Simulation summary

PBEsol ΔSCF on r²SCAN+rVV10 geometries run on clean (110)-oriented RuAl surface, surface Ru atom (bonded to H, 6 Al and 4 Ru, and to C of the adsorbate; level with the adsorbate-free surface's top heavy atom) beside reacted SiMe3(NHSiMe3) (split into C5H16NSi2 (on Ru) and CH3 (on Ru)), coverage 1.00 per nm² (remark: its lab check passed, but had no case like this; other products may be lower) finished: Ru 3d5/2 binding energy shift relative to the substrate peak = 0.13 eV